{"compound": "tetragonal K2TeI2Cl4", "space_group": "I4/m, tetragonal", "method": "r²SCAN+rVV10", "K 3p electron count per atom (filled states)": 6.0, "potassium 3p band centre (filled states only, valence band top at zero) [eV]": -12.79, "Te 5s electron count per atom (filled states)": 2.0, "tellurium 5s band centre (filled states only, valence band top at zero) [eV]": -10.98, "Te 5p electron count per atom (filled states)": 2.8, "I 5p electron count per atom (filled states)": 5.3}
{"compound": "lithiotantite (LiTa3O8)", "method": "r2SCAN", "Li-site Vzz [×10²¹ V/m²]": -0.033, "quadrupole asymmetry parameter for lithium": 0.89, "unsigned quadrupole coupling constant (QCC) of Li [MHz]": 0.032, "highest Li NQR frequency [MHz]": 0.018}